{"formula": "CaLaRh2Sn4", "sg": "P-1", "xc": "N12", "remark": "doubtful: it includes the strain energy of another functional's geometry", "energy of formation [eV per atom]": -0.80}
{"formula": "tetragonal Zr8NbMoGa6", "sg": "I-42m, no. 121", "xc": "DFT-HSE06", "energy of formation [eV per atom]": -0.55}
{"formula": "La5SiTe4", "sg": "I4/m", "xc": "DFT-HSE06", "remark": "doubtful: it includes the strain energy of another functional's geometry", "energy of formation [eV per atom]": -1.68}
{"formula": "tetragonal Ca4ZnAl", "sg": "P4/mmm, no. 123", "xc": "DFT (LDA)", "remark": "doubtful: it includes the strain energy of another functional's geometry", "energy of formation [eV per atom]": -0.16}
{"formula": "monoclinic Cs2SrZn2Se4", "sg": "C2/m, no. 12", "xc": "WC", "remark": "doubtful: it includes the strain energy of another functional's geometry", "energy of formation [eV per atom]": -1.20}
{"formula": "Ca6SnSiNF", "sg": "F-43m", "xc": "DFT (LDA)", "energy of formation [eV per atom]": -1.38}
{"formula": "scheelite-type LiScF4", "xc": "DFT-HSE06", "energy of formation [eV per atom]": -3.80}
{"formula": "orthorhombic TiSnS4", "sg": "Imma, no. 74", "xc": "WC", "remark": "doubtful: it includes the strain energy of another functional's geometry", "energy of formation [eV per atom]": -0.83}
{"formula": "monoclinic Ni8Cu2Au", "sg": "C2/m, no. 12", "xc": "DFT-r2SCAN", "remark": "doubtful: it includes the strain energy of another functional's geometry", "energy of formation [eV per atom]": 0.06}
{"formula": "pyrite IrS2", "xc": "optB88-vdW", "remark": "doubtful: it includes the strain energy of another functional's geometry", "energy of formation [eV per atom]": -0.47, "expt.": "IrS2 (Pnma): formation enthalpy = -138 kJ/mol"}
{"formula": "tetragonal ScCoBN", "sg": "P4/nmm, no. 129", "xc": "PET-OMat-S (machine-learned potential)", "energy of formation [eV per atom]": -1.12}
{"formula": "orthorhombic Cu5NiSn2", "sg": "Pmm2, no. 25", "xc": "MACE-MPA-0 (machine-learned potential)", "energy of formation [eV per atom]": -0.03}
{"formula": "orthorhombic V3Ru", "sg": "Cmcm, no. 63", "xc": "DFT-HSE06", "remark": "doubtful: it includes the strain energy of another functional's geometry", "energy of formation [eV per atom]": -0.42}
{"formula": "monoclinic CoNiTe4", "sg": "C2/m, no. 12", "xc": "SevenNet-l3i5 (machine-learned potential)", "energy of formation [eV per atom]": -0.24}
{"formula": "tetragonal Rb2Tl4TaNbSe8", "sg": "P-42m, no. 111", "xc": "DFT-r2SCAN", "energy of formation [eV per atom]": -0.93}
{"formula": "orthorhombic Mg3SiS", "sg": "Imma, no. 74", "xc": "revTPSS", "remark": "doubtful: it includes the strain energy of another functional's geometry", "energy of formation [eV per atom]": -0.49}
{"formula": "triclinic KAgReBr3Cl3", "sg": "P1, no. 1", "xc": "MACE-MPA-0 (machine-learned potential)", "remark": "doubtful: it relaxed to a cell whose proportions differ from the given one's by over 8%", "energy of formation [eV per atom]": -0.91}
{"formula": "Ag2HgSiS4", "sg": "Pmn21", "xc": "DFT-HSE06", "energy of formation [eV per atom]": -0.43}
{"formula": "monoclinic ordered CoSi0.25Ge0.75", "sg": "Cm, no. 8", "xc": "PET-OMat-S (machine-learned potential)", "energy of formation [eV per atom]": -0.26}
{"formula": "triclinic ordered In0.5Al0.5S", "sg": "P-1, no. 2", "xc": "PET-OMat-S (machine-learned potential)", "energy of formation [eV per atom]": -0.83}
{"formula": "hexagonal BaCaNi4Ge2", "sg": "P-6m2, no. 187", "xc": "r2SCAN+rVV10", "remark": "doubtful: it includes the strain energy of another functional's geometry", "energy of formation [eV per atom]": -0.40}
{"formula": "trigonal La2Pd6Al", "sg": "P-3m1, no. 164", "xc": "MS-B86bl", "remark": "doubtful: it includes the strain energy of another functional's geometry", "energy of formation [eV per atom]": -0.86}
{"formula": "tetragonal Ta4NiP", "sg": "P4/mcc, no. 124", "xc": "DFT-HSE06", "remark": "doubtful: it includes the strain energy of another functional's geometry", "energy of formation [eV per atom]": -0.53}
{"formula": "tetragonal Cu7GaSi2", "sg": "I4/mmm, no. 139", "xc": "r2SCAN+SOC", "remark": "doubtful: it includes the strain energy of another functional's geometry", "energy of formation [eV per atom]": -0.01}